r²SCAN ΔSCF on HSE06 geometries run on Si(001)–Si3N4 interface, Si atom (bonded to 1 H at 1.49 Å and 3 Si at 2.32 to 2.33 Å; bonded to the added H; 5.4 Å into the Si from the interface) at a Si vacancy with added 2 H (charge +1; spin moment 1 μB; 3.8 Å into the Si from the interface) in a stack (remark: atoms' shifts narrowly missed their lab check; one small model of the interface; the mean of any spin-split line; the frozen core made Si's shifts 12% too large in test molecules) finished: Si 2p core-level shift relative to the same atom in the defect-free structure = 0.10 eV
LAK on r²SCAN geometries run on amorphous In-Ga-Zn oxide (In:Ga:Zn = 1:3:2), O atom (bonded to 1 In, 1 Ga and 1 Zn; 2.83 Å from the defect) at an O vacancy holding one H (charge -1; as H on metal; the missing O was bonded to 3 Ga; nearest metals Ga at 1.4 Å, In at 2.1 Å, Zn at 2.4 Å, Ga at 3.3 Å and Ga at 3.4 Å) (remark: such values missed their lab check; a learned potential made the glass; metals trap two of the electrons, and in HSE06 such forms are almost never as stable as charge +1) finished: C_Q(¹⁷O) = 4.56 MHz
RPBE on r²SCAN geometries run on HfN (Fm-3m), Co migration by the vacancy mechanism, on N's site, paired with a vacancy of N, rich limits set by the pure elements or spontaneous vacancies, ignoring other compounds (remark: the same calculation in r2SCAN missed its lab check; diffusion in real samples may be far faster) finished: diffusion activation energy at the equilibrium vacancy concentration under Hf-rich conditions = 2.70 eV, diffusion activation energy at the equilibrium vacancy concentration under N-rich conditions = 3.47 eV
hybrid DFT (HSE06) run on LiNbO3-type LiTaO3, N_i center (remark: a lower state may be missing; the host's gap is unsure; this method missed its lab check) finished: (−3/−1) transition level above the valence band = 4.25 eV, (−3/−1) transition level below the conduction band = 1.23 eV
r²SCAN ΔSCF run on quartz (SiO2) (No. 154), (Mg_Si–Al_Si) defect complex, charge -1, atom: Al with 4 O at 1.69 to 1.88 Å, part of the defect (remark: such values missed their lab check, which had only other elements) finished: Al 2p XPS chemical shift vs. Al on the Si site (q = -1) = 0.96 eV, Al 2p BE shift due to initial-state effects, relative to the Al-on-Si defect at q = -1 = 1.03 eV, Al 2p XPS shift due to final-state effects (referenced to aluminum substituting for silicon in the -1 charge state) = -0.07 eV
DFT (LDA) run on antiparallel bilayer ZrSe2 sliding from AbC AcB to AbC BaC stacking, at -2% biaxial strain, sites lettered from the bottom, anions in capitals (remark: not checked against measurements; rough, as the gap is nearly or fully closed) finished: shear domain wall energy (Frenkel-Kontorova model) = 0.549 eV/nm, FK-model line energy of a tensile stacking boundary = 0.866 eV/nm, tensile soliton width (Frenkel-Kontorova model) = 6.52 nm
PBE0-D3(BJ)/SMD//B3LYP-D4 with no outer waters run on ligand substitution [Y(H2O)8]³⁺ + C2O4²⁻ → [Y(C2O4)(H2O)7]⁺ + H2O in water, ligand, in any protonation state: oxalate (remark: the same calculation in ωB97M-V/SMD missed its lab check; the method's mean absolute error on like measurements is 8.8 log units) finished: binding constant expressed as log10 K at 25 °C = 11.4
HSE06 on r²SCAN geometries run on C-substituted InP (F-43m, 3.7% C occupancy on the P site, 7.3×10²⁰ cm⁻³), periodic array of neutral dopants, at the undoped r2SCAN+rVV10 lattice, no spin-orbit coupling (remark: this method missed its lab check) finished: calculated ΔEg on doping (host-like band edges) = -0.162 eV
r²SCAN+rVV10//rev-vdW-DF2 run on CH3C(CH)CC(CH2)CH3 adsorbed on Ru(10-11) (remark: the same calculation in rev-vdW-DF2 missed its lab check) finished: formation energy referenced to gas-phase CH4 and H2 = 4.57 eV
hybrid DFT (HSE06) run on beta-Si3N4 (P63/m), Zn on Si's site, charge -1, spin 1/2, about Cs symmetry finished: combined contribution of all nitrogen atoms to the net spin magnetisation = 0.98 electrons, combined contribution of all silicon atoms to the net spin magnetisation = 0.01 electrons, combined contribution of all zinc atoms to the net spin magnetisation = 0.01 electrons
B2GP-PLYP-D3(BJ)//ωB97X-D3(BJ) run on electron-impact ion-pair formation of Te⁺ and F⁻ from gas-phase TeF (remark: not checked against measurements) finished: thermodynamic energy threshold E_thr at 0 K = 8.97 eV
ωB97M-V/C-PCM//B3LYP-D4 run on process H2O + In(OH)2(PH2)(H2O) → PH3 + In(OH)3(H2O) in the aqueous phase, undissociated molecules at 1 mol/L in pure water, no explicit solvent (remark: checked against only a few measurements) finished: G(products) − G(reactants) at 25 °C = 24.3 kJ mol⁻¹
ωB97M-V//ωB97X-D3(BJ) run on gaseous MnCp2⁻, singlet, anion of: bis(cyclopentadienyl)manganese finished: electronic energy difference E(quintet) − E(singlet) = 0.48 eV, electronic energy of the septet relative to the singlet = 0.56 eV
B2GP-PLYP-D3(BJ)//ωB97X-D3(BJ) run on gas-phase dissociative ionization e⁻ + Hf(CH2tBu)Cl3 → HfCl3 + CH2tBu⁺ (rearranged) + 2 e⁻ (remark: not checked against measurements) finished: thermodynamic energy threshold E_thr at 0 K = 9.77 eV
r²SCAN+rVV10 run on non-crystalline TiO2 with 4.1 surface OH groups per square nanometer, reaction RuCp2 → Ru(C5H5)* + C5H5* (RuCp2 = bis(cyclopentadienyl)ruthenium), 1.46 nm² cell (remark: one patch of a glass that a learned potential made; the product is barely a minimum) finished: Ru-O distance of the bond formed in the reaction, in the product geometry = 2.07 Å, C-Ti distance of the bond formed in the reaction, in the product geometry = 2.46 Å
PBE0-D3(BJ)//ωB97X-D3(BJ) run on gas-phase dissociative ionization e⁻ + Cu(OtBu) → Cu⁺ + OtBu + 2 e⁻ (remark: not checked against measurements) finished: thermodynamic energy threshold E_thr at 0 K = 10.41 eV